According to ωB97X-D3(BJ), H + TiBr₄ → HBr + TiBr₃ (abstraction, gas phase) has a Ti-Br distance (reacting bond in the first reactant) of 2.30 Å, a Ti-Br Mayer bond order (reacting bond in the first reactant) of 1.24 and a Hirshfeld charge on the Ti in the first reactant of 0.30 e.
According to ωB97X-D3(BJ), the TiBr₄ + H → TiBr₃ + HBr abstraction transition state in the gas phase (along the doublet reaction coordinate) has a Ti-Br distance (breaking bond) of 2.32 Å, a Ti-Br Mayer bond order (breaking bond) of 1.13, a H-Br distance (forming bond) of 2.01 Å and a H-Br Mayer bond order (forming bond) of 0.23.